Compound; Symmetry; System; Theory; D(E) averaged from about 0.4 eV below to about 0.4 eV above E_F [states/eV per atom]
monoclinic V2Mo2S5Te3; Cm; -; HSE03; 0.371
monoclinic Al5Ti; C2/m; Ga atom occupying an Al lattice site (Ga_Al) (site 1 of 3), 1 out of 30; r2SCAN+SOC; 0.584